According to r2SCAN molecular dynamics, one impact of a neutral 5 eV Cl atom on unsupported ML h-BN (at normal incidence onto a 0 K slab, trajectory passing 0.71 Å from B and 0.73 Å from N, both at the top, depths measured from the host's highest atom, positive downward, negative above) (remark: one trajectory, not a mean) has a kinetic energy of the slab (at 165.9 fs) of 1.97 eV and a kinetic energy of the slab (at 207.8 fs) of 2.65 eV.
At the r2SCAN molecular dynamics level, one impact of a neutral 12 eV H atom on clean Si(100)-p(2×2) with buckled dimers (target at 0 K, bombarded at normal incidence, line of incidence 1.79 Å from Si in the surface plane and 0.84 Å from Si 1.4 Å beneath it, depth zero at the highest host atom, negative on the vacuum side) (remark: one trajectory, not a mean) shows a kinetic energy of the slab (at 0.2 fs) of 0.00 eV, a kinetic energy of the slab (at 1.5 fs) of 0.00 eV, a kinetic energy of the slab (at 2.8 fs) of 0.00 eV, a kinetic energy of the slab (at 4 fs) of 0.00 eV, a kinetic energy of the slab (at 5.3 fs) of 0.01 eV and a kinetic energy of the slab (at 6.6 fs) of 0.03 eV.
According to r2SCAN molecular dynamics, one impact of a neutral 50 eV Ar atom on bare W(110) (incident at 30° from the normal, on a line that passes 0.55 Å from W at the top and 0.63 Å from W 2.1 Å below the top, slab at 0 K, depths below the host's highest atom, negative above it) (remark: one trajectory, not a mean) has a kinetic energy of the slab (at 24.4 fs) of 4.11 eV, a kinetic energy of the slab (at 30.1 fs) of 17.88 eV, a kinetic energy of the slab (at 41.4 fs) of 15.71 eV, a kinetic energy of the slab (at 52.2 fs) of 10.34 eV, a kinetic energy of the slab (at 57.7 fs) of 9.36 eV and a kinetic energy of the slab (at 68.5 fs) of 10.02 eV.
According to r2SCAN molecular dynamics, one impact of a neutral 25 eV Ar atom on (0001) surface of α-quartz SiO2 bearing 9.7 geminal silanols per nm² (θ = 0°, impact parameters 1.53 Å to the topmost O and 1.77 Å to H 0.1 Å below the top, T = 0 K, depth z positive into the slab from the highest host atom, z < 0 above it) (remark: the total energy wasn't well conserved; one trajectory, not a mean) has a kinetic energy of the slab (at 33.9 fs) of 6.11 eV, a kinetic energy of the slab (at 46.9 fs) of 9.41 eV, a kinetic energy of the slab (at 106 fs) of 10.76 eV, a kinetic energy of the slab (at 163.2 fs) of 10.23 eV, a kinetic energy of the slab (at 212.1 fs) of 8.25 eV and a kinetic energy of the slab (at 248.9 fs) of 8.15 eV.
At the r2SCAN molecular dynamics level, one impact of a neutral 50 eV Ar atom on rearranged form of bare β-Si3N4(0001) (incident at 75° from the normal, on a line that passes 0.98 Å from N at the top and 1.38 Å from Si 0.6 Å below the top, slab at 0 K, depths below the host's highest atom, negative above it) (remark: one trajectory, not a mean) shows a kinetic energy of the slab (at 25.9 fs) of 0.01 eV, a kinetic energy of the slab (at 30.1 fs) of 0.02 eV, a kinetic energy of the slab (at 53.9 fs) of 2.97 eV, a kinetic energy of the slab (at 75 fs) of 3.99 eV, a kinetic energy of the slab (at 99.2 fs) of 4.68 eV and a kinetic energy of the slab (at 128.1 fs) of 5.42 eV.
At the r2SCAN molecular dynamics level, one impact of a neutral 5 eV H atom on adsorbate-free MgO(100) (at normal incidence onto a 0 K slab, trajectory passing 1.09 Å from O and 1.11 Å from Mg, both at the top, depths measured from the host's highest atom, positive downward, negative above) (remark: the total energy wasn't well conserved; one trajectory, not a mean) shows a kinetic energy of the slab (at 0.3 fs) of 0.00 eV, a kinetic energy of the slab (at 2.3 fs) of 0.00 eV, a kinetic energy of the slab (at 4.3 fs) of 0.00 eV, a kinetic energy of the slab (at 6.3 fs) of 0.00 eV, a kinetic energy of the slab (at 8.6 fs) of 0.04 eV and a kinetic energy of the slab (at 11.4 fs) of 0.40 eV.